First-principles data

HSE06 run on o-HfO2 [Pca2_1, no. 29], fluorine-for-oxygen substitution paired with interstitial oxygen (remark: F_O–O_i(-1) has rearranged away from the named sites; the host may rearrange around F_O–O_i(-3)) finished: trap level Et − Ev (3−/−) = 5.49 eV, trap depth Ec − Et (3−/−) = 0.59 eV
r²SCAN with HSE06 band edges run on defect chalcopyrite Ga2S4Zn, missing zinc atom (remark: further charges may be stable) finished: number of unpaired electrons in the +4 charge state = 0.00, number of unpaired electrons in the +3 charge state = 1, number of unpaired electrons in the +2 charge state = 0.00, number of unpaired electrons in the +1 charge state = 1, number of unpaired electrons in the 0 charge state = 2, number of unpaired electrons in the -1 charge state = 1